First-principles data

Bi₃Te₂Se₂ (C2/m, no. 12); LDA (remark: doubtful: it includes the strain energy of another functional's geometry); heat of formation -0.2 eV atom⁻¹
CaYAgAl (F-43m), neutral Y vacancy, 32-atom cell; LDA; N(E) within ~0.4 eV of EF 0.660 states/eV per atom
hexagonal Nb₅Ge₃, neutral niobium-site vacancy (8-fold site), 32-atom cell, Ge-rich; r2SCAN-L (remark: doubtful: it includes the strain energy of another functional's geometry); formation enthalpy 0.5 eV
Sr4As2Te (I41/amd), neutral As vacancy, 28-atom cell; HSE06 (remark: doubtful); calculated largest gap near EF 0.792 eV; total spin moment per cell 0.500 μ_B; maximum local spin moment 0.009 μ_B